A neutral In vacancy (4-fold site) in MgIn5Se8 in I-4m2 (28-atom cell, from the pure elements) was studied in GGA-PBEsol, where its defect formation energy equals 1.2 eV.

Within HSE06 hybrid DFT, a neutral vacant Co site in Ti₅Co₃ in No. 193 (32-atom simulation cell, Ti-rich chemical potentials) (remark: doubtful: it includes the strain energy of another functional's geometry) is found to have a defect formation energy of 1.0 eV.

A neutral S vacancy (site 7 of 10) in ZrTi2Sn2S10 in P3m1 (45-atom cell, from the pure elements) was studied in HSE06+D3(BJ) (remark: doubtful: it includes the strain energy of another functional's geometry), where its defect formation energy equals 2.2 eV.

Within r2SCAN+D4+SOC, a neutral vacant Cd site in Be₂CdZn₂Se₅ in No. 160 (40-atom cell, chemical potentials of the pure elements) (remark: doubtful: it includes the strain energy of another functional's geometry) is found to have a defect formation energy of 2.6 eV.

Within GGA-PBEsol, a neutral interstitial B atom in Zr₃RuZn₂ in No. 164 (36-atom cell, chemical potentials of the pure elements) (remark: doubtful) is found to have a defect formation energy of 0.0 eV.

A neutral vacant Ge site (3-fold site) in SnGe₆S₃Te₄ in No. 8 (28-atom cell, chemical potentials of the pure elements) was studied in HSE06 hybrid DFT (remark: doubtful: it includes the strain energy of another functional's geometry), where its defect formation energy equals 0.3 eV.

Within PET-MAD-S 1.6 (machine-learned potential), a neutral Sb-on-Au antisite (8-fold site) in Ca₄Au₃Sb in No. 139 (32-atom cell, chemical potentials of the pure elements) is found to have a defect formation energy of -0.8 eV.

Within r2SCAN meta-GGA, a neutral Bi self-interstitial in NaGeBiTe₃ in No. 156 (24-atom cell, chemical potentials of the pure elements) is found to have a defect formation energy of 3.1 eV.

A neutral vacant Zn site in Y₄Au₃Zn in No. 25 (32-atom cell, chemical potentials of the pure elements) was studied in r2SCAN meta-GGA, where its defect formation energy equals 1.1 eV.

A neutral vacant Ti site in TiPtAl in No. 194 (36-atom cell, chemical potentials of the pure elements) was studied in PET-OMat-S (machine-learned potential), where its defect formation energy equals 1.9 eV.

Within GGA-PBEsol, a neutral vacant Sr site in Sr₆Ga₅N in No. 167 (24-atom cell, chemical potentials of the pure elements) is found to have a defect formation energy of 1.8 eV.

Within r2SCAN meta-GGA, a neutral W-on-Mo antisite (next to 8 W) in Nb₂W₄Mo₃ in No. 164 (36-atom cell, chemical potentials of the pure elements) is found to have a defect formation energy of -0.1 eV.